Computed values

Ga-Zn-O in the amorphous phase (Ga:Zn at. ratio 5:1), O atom (bonded to 3 Ga; 3.94 Å from the defect) at an O vacancy (charge +2; the missing O was bonded to 4 Ga; nearest metals Ga at 1.9 Å, Ga at 2.1 Å, Ga at 2.2 Å, Ga at 2.4 Å and Ga at 3.6 Å) by LAK on r²SCAN geometries (remark: such values missed their lab check; a learned potential made the glass) -> ¹⁷O quadrupolar coupling constant C_Q 5.03 MHz
pristine MgO(100) after adsorption of 11.4 HCl/nm², removal of one surface atom as H2O(g), 1.41 nm² cell by RPBE//r²SCAN+rVV10 (remark: not checked against measurements; a rebuilt layer, which a real surface needn't reach; an upper bound) -> removal energy at the easiest site found, with any ligands taken from the surface 0.34 eV
the gas-phase dissociation AlH2(iBu)⁺ → AlH(iBu) + H⁺ by ωB97M-V//ωB97X-D3(BJ) (remark: not checked against measurements) -> fragmentation energy at 0 K 8.47 eV
intermediate in the aqueous oxidation of the Si-Si bond of Si(SiH3)2F-SiH3 (a cluster model of silicon) by H2O2, 3 further explicit waters, etchant at 1 mol/L, multistep oxidation; at this point: adduct by B3LYP-D4/C-PCM -> distance between the central Si and the leaving Si 2.360 angstrom, new-bond length d(Si–O) 1.939 angstrom, entering group–reaction centre–leaving group bond angle 86 deg
ruthenium monosilicide (space group Pm-3m, No. 221), free-standing wire, 0.57 nm across and running along [100],, 6 atoms per repeat, as Ru3Si3 by PBEsol + non-self-consistent spin-orbit coupling on rescaled r²SCAN geometries -> electronic density of states at the Fermi energy, N(EF) 0.587 states/(eV atom)
amorphous In-Ga-Zn-O (In:Ga:Zn = 1:3:6), Zn atom (bonded to 5 O; 3.93 Å from the defect) at an O vacancy (charge 0; the missing O was bonded to 2 Ga and 2 Zn; nearest metals Ga at 1.4 Å, Ga at 1.6 Å, Zn at 2.1 Å, Zn at 2.5 Å and Zn at 3.3 Å) by HSE06 on r²SCAN geometries (remark: such values missed their lab check; a learned potential made the glass) -> ⁶⁷Zn C_Q -21.2 MHz
isolated neutral Zr–I diatomic system, lowest electronic state found, relative to the separate atoms by scalar-relativistic PBE0 (remark: not checked against measurements) -> interaction potential at an internuclear distance of 1.4 Å 58.03 eV, interaction potential at an internuclear distance of 1.5 Å 39.38 eV, interaction potential at an internuclear distance of 1.6 Å 26.18 eV, interaction potential at an internuclear distance of 1.8 Å 10.06 eV, interaction potential at an internuclear distance of 2 Å 2.229 eV, interaction potential at an internuclear distance of 2.2 Å -1.437 eV
MgZn2-type ScRu2, averaged over orientations, single crystal with fully diffuse surfaces by r²SCAN + a Boltzmann size-effect model (remark: not checked against measurements; its bulk resistivity comes from a calculation that missed its lab check) -> 295 K resistivity of a square nanowire, 5 nm × 5 nm cross-section 87.8 μΩ-cm, 295 K resistivity of a square nanowire, 10 nm × 10 nm cross-section 75.6 μΩ-cm, 295 K resistivity of a square nanowire, 20 nm × 20 nm cross-section 69.8 μΩ-cm, 295 K resistivity of a square nanowire, 50 nm × 50 nm cross-section 66.5 μΩ-cm